Simulation summary

Q: What does DFT (PBEsol) give for SZn2Zr4 in C2/m, No. 12?
A: The formation energy per atom is -0.68 eV/atom.

Q: What does r²SCAN+D3(BJ) give for a neutral In-on-Al antisite (site 3 of 4) in InAl4P4As in Imm2 (30-atom cell, from the pure elements)?
A: The energy of formation is 0.73 eV.

Task: estimate the HSE06 hybrid DFT result for Fe8Sn in I4/mmm.
Answer: electronic density of states near the Fermi level (within about 0.2 eV) 0.523 states/eV per atom, spin polarisation of the electronic states near the Fermi level -59.66 % and maximum atom-resolved spin moment 2.925 μB

Task: estimate the HSE06 hybrid DFT result for Rb3NbSeSTe2 in Cm.
Answer: formation energy per atom -1.11 eV/atom